Computed values

| Compound | Space group | Case | Functional | Remark | Surface formation energy [J/m^2] |
|---|---|---|---|---|---|
| Zn2AuInO4(01-12) surface | R3m | - | r2SCAN | - | 0.95 |
| hexagonal cadmium telluride(21-30) surface | - | - | r2SCAN+rVV10 | - | 0.34 |
| WNiBe(010) surface | Pnma | spin polarisation off | r2SCAN | - | 3.52 |
| Fr4SnTe4(001) surface | I-42m | - | r2SCAN+rVV10 | - | 0.16 |
| Cs2SrAu2Bi2 | I41/amd | (116) surface | r2SCAN+rVV10 | - | 0.37 |
| LaZn2(011) surface | Imma | - | r2SCAN | - | 0.78 |
| Ti12Mn12N5(311) surface | F-43m | - | PBEsol | - | 2.82 |
| KSiC11NF6(010) surface | Pm | alternative termination | r2SCAN+rVV10 | may be polar | 0.63 |
| C36N2S5(100) surface | C2 | - | r2SCAN+rVV10 | - | 0.16 |
| ScTaN2 | P63/mmc | (0001) surface | r2SCAN | - | 3.19 |
| Si17As12 | F-43m | (311) surface | r2SCAN | may be polar | 0.57 |
| Mg3Ni2Mn3O8 | C222 | (100) surface | r2SCAN+U | - | 0.97 |
| BaSb2Te4(101) surface | Pnma | - | r2SCAN | - | 0.32 |
| BiNbReO6(012) surface | Pc | - | r2SCAN | - | 0.78 |
| phosphorus oxynitride (PON) | I212121 | (101) facet | r2SCAN+rVV10 | - | 1.44 |
| V2Co3RhGa2 | Pn-3m | (111) surface | r2SCAN | - | 2.53 |
| D019 Mn3Ge(10-10) surface | - | - | r2SCAN | - | 1.14 |
| RaGeF6 | F-43m | (551) surface | r2SCAN | - | 0.29 |
| ZrNb3Fe8(201) surface | P-4m2 | - | r2SCAN | - | 2.67 |
| TiTaB2N(20-21) surface | P3m1 | - | PBEsol | - | 3.33 |
| NiPd2 | Pnma | (013) surface | r2SCAN | - | 1.54 |
| MnCu4Sn | F-43m | (100) surface | r2SCAN | - | 1.39 |
| ordered CrSeI0.5Br0.5(010) surface | Pmm2 | - | r2SCAN+rVV10 | - | 0.45 |
| YPtIn(101) surface | Pnma | - | r2SCAN | - | 1.22 |